| Formula | System | Method | Remark | Partial charge (Bader) on the reacting gallium at the transition state [e] | Partial charge (Bader) on the reacting nitrogen at the transition state [e] | Partial charge (Bader) on the reacting phosphorus at the transition state [e] | Partial charge (Bader) on the reacting fluorine at the transition state [e] |
|---|---|---|---|---|---|---|---|
| adsorbate-free GaN(10-10) | etch step PF3(g) → F (on 1 Ga) + PF2 (on 1 Ga and 1 N), with the surface's Ga-N formed, and Ga-N parted (PF3 breaking its P-F bond), simulation cell of 0.99 nm² | r2SCAN+rVV10 | the saddle covers only a later part of the step; charges from the smooth valence density | 1.59 | -1.84 | 2.90 | -0.81 |